Within PET-OMAD-S (machine-learned potential), InAl4P5 (I-4) is found to have a bulk modulus B0 of 79 GPa. Within DFT-LDA, rhombohedral BSeF (R3m) is found to have a bulk modulus B0 of 45 GPa. Within DFT (PBEsol), tetragonal LaFeNiSi2 (I-4m2) is found to have a bulk modulus B0 of 129 GPa. monoclinic NaSbOCl4 (C2/m) was studied in rVV10, where its bulk modulus B0 equals 28 GPa.